compound  space group  theory  density [g/cm³]  energy above competing phases [meV/atom]  cohesive energy [eV/atom]  states at Fermi level [per eV per atom]
Mn2MgSr2P2O2  I-4m2, No. 119  r²SCAN  4.28  195  4.38  0.16